First-principles data

Ca5(BO3)3F in Cm / HSE06 / computed Eg (direct) 6.04 eV
Cd2Cl3 in C2/m / HSE06 / computed Eg (direct) 3.58 eV
Cd(OH)Br in P6_3mc / r2SCAN / computed Eg (direct) 2.17 eV
CeSiO4 in I4_1/amd / HSE06 / computed Eg (direct) 3.23 eV
barium niobium tungsten selenide BaNb2WSe6 in P-62m / r²SCAN+rVV10 / computed Eg (direct) 1.28 eV
LiCa3NbN4 in P-1 / r²SCANh / computed Eg (direct) 3.27 eV / density 3.36 g/cm^3
Sn3OS2 in Cmcm / HSE06 / computed Eg (direct) 1.21 eV
Ca2MgTeO6 in R-3 / HSE06 / computed Eg (direct) 5.32 eV / computed band gap with SOC 5.15 eV
yttrium indium phosphide YInP2 in P3m1 / HSE06 / computed Eg (direct) 1.62 eV
cubic GeTe / HSE06 / computed Eg (direct) 0.42 eV
Si2O(PO4)2 in R-3 / r2SCAN / computed Eg (direct) 6.11 eV
lithium calcium bismuth selenide LiCaBiSe3 in Cm / HSE06 / computed Eg (direct) 1.50 eV